Calculated properties

FeLa2ScSe6 (Fm-3m) by r2SCAN meta-GGA -> electronic density of states near the Fermi level (within about 0.2 eV) 0.547 states/eV per atom, spin polarization around the Fermi energy -89.93 %, largest local magnetic moment (spin contribution) 0.985 μ_B
Na2Zn2GeSn (P-6m2), on the lattice of Sr2Zn2GeSn by HSE06 hybrid DFT -> electronic density of states near the Fermi level (within about 0.2 eV) 0.431 states/eV per atom, elastic stiffness c11 61.79 GPa, elastic stiffness c12 22.85 GPa, elastic stiffness c13 13.22 GPa, elastic stiffness c33 -0.14 GPa, elastic stiffness c44 4.27 GPa